Simulation summary

crystal  symmetry  theory  result
monoclinic Pt8Cu3B2  C2/m, no. 12  r2SCAN meta-GGA  average volume of platinum atoms by Bader partitioning 17.8 Å3; average volume of copper atoms by Bader partitioning 10.1 Å3; average volume of boron atoms by Bader partitioning 5.4 Å3
monoclinic KSbS2  P2/c, no. 13  r2SCAN+rVV10  average volume of potassium atoms by Bader partitioning 21.0 Å3; average volume of antimony atoms by Bader partitioning 26.8 Å3; average volume of sulfur atoms by Bader partitioning 32.8 Å3
monoclinic Ca2AgSbO6  P21/m, no. 11  r2SCAN meta-GGA  average volume of silver atoms by Bader partitioning 14.7 Å3; average volume of calcium atoms by Bader partitioning 11.8 Å3; average volume of antimony atoms by Bader partitioning 9.1 Å3; average volume of oxygen atoms by Bader partitioning 13.4 Å3
monoclinic La2Fe2B2C  C2/m, no. 12  r2SCAN meta-GGA  average volume of lanthanum atoms by Bader partitioning 21.3 Å3; average volume of iron atoms by Bader partitioning 12.0 Å3; average volume of boron atoms by Bader partitioning 14.5 Å3; average volume of carbon atoms by Bader partitioning 12.1 Å3